Computed values

| compound | case | functional | remark | energy referenced to hydrogen adsorbed on the surface [eV] |
|---|---|---|---|---|
| H absorbed interstitially just under the Al-terminated NiAl(100) surface | 1.5 hydrogen atoms per nm², in the most stable of the sites lying up to 2.15 Å under the surface | RPBE on rescaled rev-vdW-DF2 geometries | the same calculation in rev-vdW-DF2 missed its lab check on pure metals | 1.33 |